Computed values

DFT (PBEsol) predicts that cubic HfAuAl (F-43m, #216) has a lowest zone-center optical phonon frequency (negative if imaginary) of 163.4 cm⁻¹ and an optical anisotropy Δn (ne − no) of 0.000.
HSE06 hybrid DFT predicts that monoclinic MgCu2SiSeTe3 (Cm, #8) (biaxial ε∥ = +1.5%, (001) plane) has a lowest zone-center optical phonon frequency (negative if imaginary) of 52.86 cm⁻¹.
HSE06 hybrid DFT gives cubic CaMnCr4Se8 (F-43m, #216) (uniaxial [111] strain of +1%, laterally clamped) a lowest zone-center optical phonon frequency (negative if imaginary) of 83.53 cm⁻¹.
HSEsol predicts that trigonal Ca2SF2 (P-3m1, #164) (strained +3% in shear between [0001] and [1-100]) has a lowest zone-center optical phonon frequency (negative if imaginary) of 154.8 cm⁻¹.
PET-OMat-S (machine-learned potential) gives orthorhombic IrPt2Ag (Pmmm, #47) (keeping the IrPt2Cu lattice) a lowest zone-center optical phonon frequency (negative if imaginary) of 105.8 cm⁻¹.
HSE06 hybrid DFT predicts that RbCdSbBr3Cl3 (P1) has a lowest zone-center optical phonon frequency (negative if imaginary) of 23.90 cm⁻¹.
DFT (PBEsol) gives tetragonal FrInO2 (I-42d, #122) (-1% [100] uniaxial strain) a lowest zone-center optical phonon frequency (negative if imaginary) of 56.88 cm⁻¹, a direction-averaged optical dielectric constant of 4.208 and a n_avg (long-wavelength limit, mean over directions) of 2.051.
r2SCAN+D3(BJ) gives SbI3Br2Cl6 (P-1) (at 6 GPa) a lowest zone-center optical phonon frequency (negative if imaginary) of 64.35 cm⁻¹.
DFT (PBEsol) predicts that LaCO3F (P-62m) (+3.6% shear strain between [0001] and [11-20]) has a lowest zone-center optical phonon frequency (negative if imaginary) of 53.79 cm⁻¹, a direction-averaged optical dielectric constant of 3.365 and a n_avg (long-wavelength limit, mean over directions) of 1.834.
DFT (PBEsol) predicts that MgCd2BeS4 (Pm) has a lowest zone-center optical phonon frequency (negative if imaginary) of 38.30 cm⁻¹, a direction-averaged optical dielectric constant of 5.463 and a n_avg (long-wavelength limit, mean over directions) of 2.337.
r2SCAN meta-GGA gives rhombohedral In4NP2As (R3m, #160) (under 6 GPa pressure) a lowest zone-center optical phonon frequency (negative if imaginary) of 30.88 cm⁻¹.
HSE06+D3 gives hexagonal Ar (P63/mmc, #194) (under 3 GPa pressure) (remark: doubtful: two programs disagree under rVV10) a lowest zone-center optical phonon frequency (negative if imaginary) of 53.11 cm⁻¹.